crystal  symmetry  case  theory  remark  result  lab value
MgZnTe2  P3m1  -  SevenNet-l3i5 (machine-learned potential)  -  volume per atom 32.1 A^3/atom  -
cubic InWO3  Pm-3m  +1.5% [001] uniaxial strain, lateral dimensions fixed  DFT (PBEsol)  -  strain energy Es 3.309 meV/atom; uniaxial stress (tension positive) 5.467 GPa  -
trigonal ordered WS1.5Se0.5  P3m1  -  r2SCAN meta-GGA  -  calculated electronic band gap 0.93 eV  -
FeYAsS  P4/nmm  spins alternating (100) planes  PW91  doubtful: it includes the strain energy of another functional's geometry  energy relative to the ferromagnetically initialized state 7.00 meV per Fe atom  -
orthorhombic Ag2AuSn  Pmm2  -  SevenNet-0 (machine-learned potential)  -  formation energy -0.06 eV per atom  -
cubic PbSnO3 (lead metastannate)  Pm-3m  fixed BaSnO3 cell  LAK  -  modulus of rigidity (Hill average) 80.33 GPa; Young's modulus (Voigt–Reuss–Hill average) 200.6 GPa; single-crystal elastic constant C11 232.3 GPa; single-crystal elastic constant C12 83.41 GPa; single-crystal elastic constant C44 84.49 GPa  -
Sn4SiGe3  P3m1  +1.2% shear strain between [0001] and [11-20]  PET-OMat-S (machine-learned potential)  -  strain energy Es 0.268 meV/atom; τ 0.269 GPa  -
trigonal Ge2SbInS5  P3m1  -  rVV10  -  volume per atom 22.7 A^3/atom  -
trigonal Ir2AgCuAl12  P3m1  external pressure of 15 GPa  r2SCAN meta-GGA  -  ΔV/V0 -11.31 %  -
trigonal CuGaS2 (copper thiogallate)  P3m1  -  PBE+D3  -  mean density of states in a window of roughly ±0.2 eV centred on EF 0.121 states/eV per atom  -
Fe2Si  P63/mmc  at 3 GPa  optB88-vdW  -  mean density of states in a window of roughly ±0.2 eV centred on EF 1.053 states/eV per atom; spin polarization near EF -37.18 %; maximum atom-resolved spin moment 1.997 Bohr magnetons  -
tetragonal CuIn3  P4/mmm  fixed AgIn3 cell  DFT (PBE)  doubtful  mean density of states in a window of roughly ±0.2 eV centred on EF 0.443 states/eV per atom  -
rhombohedral Au4Li  R-3m  under biaxial strain of -0.5% in the (0001) plane  r2SCAN meta-GGA  -  mean density of states in a window of roughly ±0.2 eV centred on EF 0.264 states/eV per atom  -
stishovite (SiO2)  P42/mnm  -  AM05  doubtful: it includes the strain energy of another functional's geometry  energy difference ΔE with respect to the P6222 phase 100.6 meV/atom  -
Ca2MgF6  P-3m1  -  PET-MAD-S 1.6 (machine-learned potential)  without LO-TO splitting  highest Γ-point phonon frequency 472 1/cm  -
hexagonal NaNbS2  P63/mmc  under biaxial strain of +1.5% in the (11-20) plane  DFT (PBEsol)  -  unit cell dimension a 3.407 Å; cell parameter along the c axis 14.40 Å; ρ 4.179 g/cm3; average nearest-neighbor distance ⟨dNN⟩ 2.575 Å; shortest bond length from Nb to its first coordination sphere 2.488 Å; distance from Nb to its farthest first-shell neighbor 2.504 Å  unstrained NaNbS2 (P63/mmc): a = 3.336, c = 14.52 Å
monoclinic Sc2InN3  C2/m  +5.4% [010]/[001] shear strain  DFT (PBEsol)  -  calculated Eg (direct) 1.614 eV  -
orthorhombic ordered AlP0.25As0.75  Amm2  -  r2SCAN meta-GGA  -  me* 0.30 m0  -
AuAg3  Cmmm  +3% uniaxial strain along [001], other dimensions held  DFT-LDA  -  mean density of states in a window of roughly ±0.2 eV centred on EF 0.289 states/eV per atom  -
monoclinic ordered Ge0.25Si0.75O2  C2  under biaxial strain of -2.4% in the (001) plane  DFT (PBEsol)  -  me* 0.58 m0  -
Ti2SiGeO8  Immm  +0.5% biaxial strain in the (001) plane  DFT (PBEsol)  -  direction-averaged hole mass mh (harmonic mean) 1.669 m0; strain energy Es 0.854 meV/atom; average in-plane normal stress (+ tensile, − compressive) 3.392 GPa  -
orthorhombic ordered Hf0.5Zr0.5TaSi2  Pmm2  under biaxial strain of +3% in the (001) plane  DFT (PBE)  -  mean density of states in a window of roughly ±0.2 eV centred on EF 0.408 states/eV per atom  -
trigonal YScInN3  P3m1  -  DFT (PBEsol)  -  modulus of rigidity (Hill average) 105.5 GPa; Young's modulus (Voigt–Reuss–Hill average) 265.8 GPa; single-crystal elastic constant C11 353.4 GPa; single-crystal elastic constant C12 112.1 GPa; single-crystal elastic constant C13 97.48 GPa  -
Ba2TiPbO6  Fm-3m  -  WC  -  bulk modulus K 150 GPa  -